r²SCAN predicts that an added boron atom in amorphous WN (in one cell, at the highest saddle of the easiest endless path, with nearby atoms N 1.48, N 1.50, W 2.14, W 2.31, W 2.60 Å away) (remark: a learned potential made the glass) has an imaginary vibrational frequency of B in the fixed host, lowest of three modes of 206 cm-1, a vibrational wavenumber of B in the frozen host (intermediate of three modes) of 614 cm-1 and a vibrational frequency ν_max of B (highest of 3 modes, fixed host) of 936 cm-1.